Computed values

Compound & Symmetry & Case & Functional & Remark & Result \\
\hline
gaseous ZrCpMe3⁺ & - & doublet, cation of: (cyclopentadienyl)trimethylzirconium & ωB97X-D3(BJ) & - & minimum Hirshfeld spin population of an individual coordinated methyl group 0.00; maximum Hirshfeld spin on an individual methyl ligand 0.82 \\
wurtzite-structure GaN with 16.7% of its cation sites occupied by Gd & - & (0001) film, equibiaxial strain +1%, one SQS realization (Ga₄₀Gd₈N₄₈), single polarization domain & LDA & the same calculation in r2SCAN+rVV10 missed its lab check & clamped-film piezoelectric coefficient d33,f along the film normal 5.45 pm/V \\
Cl substituting for Si at the Σ11 (113)[11̄0] symmetric tilt grain boundary in fluorite CoSi₂ & - & 2.13 at/nm² of solute & r2SCAN & - & minimum Cl-Co distance 2.22 Å; minimum Cl-Si distance 2.26 Å; normal expansion relative to the clean grain boundary 0.11 Å \\
dissociative attachment of a free electron to CFBr₃ (gas phase, products CBr₃⁻ and F) & - & - & B2GP-PLYP-D3(BJ)//ωB97X-D3(BJ) & not checked against measurements & thermodynamic threshold energy at 0 K 2.06 eV \\
one Cl atom replacing one O atom in amorphous In-Ga-Zn oxide (In:Ga:Zn atomic ratio 2:3:1) & - & mean value over the sites & HSE06 & a learned potential made the glass; not checked against measurements; some of its traps are shallow in r2SCAN, and may ionise in a larger cell & (-/+) defect level below the bottom of the conduction band -0.50 eV \\
Si & - & substitutional Mn impurity, charge -1, spin 2, about Cs symmetry, nucleus: Si with 3 Si at 2.33 Å and 1 Mn at 2.43 Å, 2.43 Å from the atom with the most spin & PBEsol on HSE06 geometries & may be spin-contaminated & Voronoi spin population of the atom 0.055 electrons \\
GaH₂ + Br channel of gas-phase GaH₂Br dissociation & - & - & CCSD(T)//ωB97X-D3(BJ) & not checked against measurements & ΔE_diss(0 K) 3.96 eV \\
reaction Mo(acac)3(g) + 6 O3(g) → Mo(s) + 9 CO2(g) + 6 CO(g) + 21/2 H2(g) & - & acac: acetylacetonate & ωB97M-V with measured sublimation enthalpies & this method missed its lab check & change in enthalpy on reaction, ΔH, at 298 K -41.22 eV \\
an O vacancy near the interface of amorphous Al2O3 on amorphous InGa3Zn2O8 & - & 2.6 Å into the amorphous InGa3Zn2O8 from interface 1 & r2SCAN & one site in one model; a metastable level in HSE06; the glass itself may hold the carrier; the same calculation in HSE06 missed its lab check & ε(+1/0) − E_VBM, a-InGa₃Zn₂O₈ 1.20 eV \\
Cu(hfac)2 adsorbed on Al-terminated θ-CuAl2(001) precovered with 2.7 C2H5 per nm² & - & 1.83 nm² cell, hfac: hexafluoroacetylacetonate & rev-vdW-DF2 & the surface itself rearranges; it may split as it lands & r_max(O–C), adsorbate-internal bonds 1.49 Å; longest intra-adsorbate C-C bond length 1.53 Å; r_max(C–F), adsorbate-internal bonds 1.42 Å \\
two-atom system of uncharged C and Cu in free space & - & lowest-energy state found, zero impact parameter, as a function of c.m. collision energy & scalar-relativistic r2SCAN & not checked against measurements & minimum interatomic separation R_min in a collision at 1 eV 1.309 Å; minimum interatomic separation R_min in a collision at 3 eV 1.243 Å; minimum interatomic separation R_min in a collision at 10 eV 1.104 Å; minimum interatomic separation R_min in a collision at 30 eV 0.920 Å; minimum interatomic separation R_min in a collision at 100 eV 0.702 Å; minimum interatomic separation R_min in a collision at 300 eV 0.528 Å \\
amorphous 10:1:1 indium-gallium-zinc oxide & - & H atom (of a hydroxyl; nearest O at 1.008 and 1.60 Å; its O has In at 2.13 Å (which has 6 O), In at 2.25 Å (6 O), In at 2.34 Å (6 O)) at interstitial H (charge +1; as a hydroxyl; nearest metals Zn at 2.2 Å, In at 2.6 Å, In at 2.7 Å, In at 2.8 Å and In at 2.9 Å) & LAK on r2SCAN geometries & such values missed their lab check, which had only other elements; a learned potential made the glass & ²H quadrupole coupling constant C_Q 0.168 MHz; electric field gradient asymmetry parameter 0.09 \\
GaAs & - & V_Ga, charge state -3 & r2SCAN & a lower structure may have been missed; this charge state may not be the stable one & d(vac–As) for the 4 As atoms closest to the vacancy 2.18 Å \\
ion-pair dissociation of gaseous In(SiH₃) into In⁺ and SiH₃⁻ by electron impact & - & - & r2SCAN-D4//ωB97X-D3(BJ) & not checked against measurements & thermodynamic threshold energy at 0 K 6.56 eV \\
t-Hf₀.₅Zr₀.₅O₂:Be (P42/nmc) with 3.12% Be on the cation sublattice and 1.56% charge-compensating V_O on the O sublattice & - & in-plane lattice fixed to the polar phase's (111) plane at 0% biaxial strain, most stable orientation of this phase, one Zr₁₆Hf₁₅BeO₆₃ special quasirandom structure & r2SCAN & not checked against measurements; the tetragonal cell is distorted, and is tetragonal only on average & pseudocubic lattice parameter, shortest axis 5.081 Å; intermediate pseudocubic lattice parameter 5.110 Å; longest pseudocubic lattice parameter 5.175 Å \\
GaN & - & Sb at the N position, energetically preferred configuration in each charge state & DD-r2SCAN & the spin is unsure; not checked against measurements & (+/2+) defect level above the top of the valence band 0.79 eV; linear pressure coefficient of ε(+2/+1) − E_VBM 1 meV/GPa; pressure derivative of the (+2/+1) level depth below the conduction-band minimum 37 meV/GPa \\
first intermediate in the aqueous cleavage of the Si-N bond of Si(NHSiH3)3-NH2 (a cluster model of silicon nitride) by OH⁻ with N(CH3)4⁺ & - & 3 further explicit waters, etchant at 1 mol/L, its parts already together, associative path; at this point: adduct & B3LYP-D4/C-PCM & - & Si–N distance to the leaving group 1.784 Å; internuclear separation R(Si–O) of the new bond 1.862 Å; angle subtended at the central atom by the added group and the leaving group 89 deg \\
amorphous indium-gallium oxide (1:1 In:Ga) & - & In atom (bonded to 6 O; 3.47 Å from the defect) at interstitial H (charge -1; as H on metal; nearest metals In at 1.8 Å, Ga at 2.3 Å, Ga at 2.9 Å, In at 3.0 Å and Ga at 3.2 Å) & r2SCAN & not checked against measurements; a learned potential made the glass; usually not the lowest form at this charge; without the cell's charged background, about 0.2 eV higher per unit of positive charge; with the core hole its sign may differ & initial-state In 1s core-level binding energy shift relative to the In average in the defect-free film -0.58 eV; change in the atom's initial-state In 1s binding energy on introducing the defect -0.08 eV \\
ZrO₂ & Pca2₁ & interstitial Co atom & DD-RSH-CAM & a lower state may be missing; this method missed its lab check on levels & zero-phonon energy for hole capture at a centre of charge +1 4.48 eV; lattice reorganization energy λ (h⁺ capture, initial q = +1) 1.12 eV; ⟨ħω⟩ (h⁺ capture, initial q = +1) 65 meV; Huang–Rhys factor S (lower bound, hole capture, q = +1) 17.2; crossing-point barrier for nonradiative multiphonon hole capture by the center in charge state +1 2.50 eV; photoluminescence peak energy for radiative recombination of a valence-band hole with the defect in charge state +1 3.35 eV \\
amorphous SiO₂ surface with 4.1 F atoms per nm² & - & reaction Ru(tmm)(CO)3 → Ru(tmm)(CO)2* + CO (Ru(tmm)(CO)3 = tricarbonyl(trimethylenemethane)ruthenium), 1.45 nm² periodic slab model & r2SCAN+rVV10 & one patch of a glass that a learned potential made; the slab has a lower form & length of the Ru-O bond created by the reaction, measured in the product 2.35 Å \\
Cu & Fm3̄m & freestanding 0.76-nm-thick (110)-oriented thin film, 6 layers of atoms, upper face decorated with ordered fluorine adatoms at an areal density of 5.5 nm⁻² & r2SCAN & - & N(EF) per atom of the conductor 0.346 states/(eV atom) \\
TiN & Fm3̄m & isotropic in-plane tensile strain, (110) orientation, out-of-plane lattice spacing optimized & r2SCAN & run without spin, though a magnetic state lies lower at the highest stress & stiffness of the softest long-wavelength acoustic mode at 8% biaxial strain 86.7 GPa \\
aqueous conversion of [ReO3(H3SiO4)(H2O)2] (distorted octahedral, singlet, ligand bound by 1 O, protonated at O ×3) to [ReO3(H3SiO4)] (tetrahedral, singlet, ligand bound by 1 O, protonated at O ×3) & - & balanced by liquid water; ligand, in any protonation state: silicate & PBE0-D3(BJ)/SMD//B3LYP-D4 with no outer waters & not checked against measurements & ΔG°(25 °C) -28.3 kJ/mol \\
monoclinic (P21/c) ZrO2 with Lu on 3.12% of the cation sites and Ta on 3.12% of the cation sites & - & stress-free, one quasi-random Zr30LuTaO64 cell & r2SCAN+rVV10 & - & effective coordination number of O 3.4; average bond length of O 2.141 Å \\
gas-phase reaction AsCl2(hmds) → AsCl2 + hmds & - & hmds: bis(trimethylsilyl)amido & a collision-limit estimate on ωB97M(2)//PBE0-D3(BJ) & not checked against measurements & log10 of the upper-bound first-order rate constant (s⁻¹) in the high-pressure limit at 200 °C -14.5; log10 of the upper-bound first-order rate constant (s⁻¹) in the high-pressure limit at 300 °C -8.3; log10 of the upper-bound first-order rate constant (s⁻¹) in the high-pressure limit at 400 °C -4.0 \\
a-Al₂O₃ & - & reaction Al-O + H2O → Al-OH + H-O of one molecule with one Al-O bond, attack at Al 5-fold coordinated by O, leaving O 3-fold coordinated by Al at 118° and 148° to the reacting bond, one 1.83 Å bond chosen for low TS and product energies & PBE0-D3(BJ) on r2SCAN+rVV10 geometries & the same calculation in r2SCAN+rVV10 missed its lab check on reaction energies; a learned potential made the glass; other bonds change too; the search is unsure in glasses with a metal; includes a lasting rearrangement of the glass & ΔE_rxn (vs. free molecule + empty glass, negative = favourable) -0.92 eV \\
a-TiO₂ (4.1 OH/nm²) & - & reaction O-H* + HfCl4 → O-HfCl3* + HCl at a full inhibitor layer of butylphosphonic acid (bound by BuPO3H2 + OH* → PC4H10O3* + H2O; 3.4 per nm²), 1.46 nm² surface unit cell, gas-phase pressure of 10 Pa & transition-state theory on ωB97M-V//r2SCAN+rVV10 & not checked against measurements; a surface atom is drawn up, over an unknown barrier; from a constrained structure, not a true saddle; one patch of a glass that a learned potential made; with estimated vibrations & log k (base 10, k in s⁻¹) for the surface reaction from the adsorbed state at 250 °C -20.3 \\
gaseous Ru(CO)3(NCMe)⁺ & - & doublet, cation of: (acetonitrile)tricarbonylruthenium & ωB97X-D3(BJ) & - & maximum Hirshfeld spin on an individual carbonyl ligand 0.01; Hirshfeld spin population on the acetonitrile ligand 0.01 \\
EtOH adsorbed on hydroxylated β-Ga2O3(010), with 5.8 terminal OH and 5.8 bridging OH per nm² & - & molecular adsorbate, areal density 0.73 nm⁻² & r2SCAN+rVV10 & - & adsorbate charge state from Bader charge analysis (net charge, electron gain negative) 0.05 e; shift in the local vacuum level above the surface upon adsorption -0.35 eV \\
surface reaction Al(C₂H₅)₂* + RhCl(PF₃)₂* ⟶ Al(C₂H₅)₂Cl* + Rh(PF₃)₂* on the Al/Rh-terminated RhAl(110) slab & - & - & optB88-vdW//rev-vdW-DF2 & the same calculation in rev-vdW-DF2 missed its lab check; only an estimate, as no saddle converged & barrier height from the separately adsorbed reactants 0.17 eV \\
gaseous SnCl3(OAc)⁻ & - & doublet, anion of: (acetato)trichlorotin & ωB97X-D3(BJ) & - & highest Cl Hirshfeld spin population 0.20; Hirshfeld spin population on the acetato ligand 0.04 \\
N vacancy near the interface of Si₃N₄ on the polar faces of GaN & - & interface 1, GaN (0001) (Ga face)/amorphous Si₃N₄, d = 3.7 Å into the Si₃N₄, site bonded to 3 Si atoms & HSE06 & one site in one model; a metastable level; the defect moves or rebonds away from this site; includes a wider rearrangement of the stack; not converged with the cell's size; this method missed its lab check & trap energy ET − EV for the +1/0 transition, with respect to the GaN valence band 2.75 eV; (+1/0) charge transition level below the CBM of GaN 0.46 eV; ε(+1/0) − E_VBM, a-Si₃N₄ 2.32 eV; Ec − E(+1/0), amorphous Si₃N₄ 2.12 eV; trap energy ET − EV for the 0/-1 transition, with respect to the GaN valence band 2.18 eV; (0/-1) charge transition level below the CBM of GaN 1.03 eV \\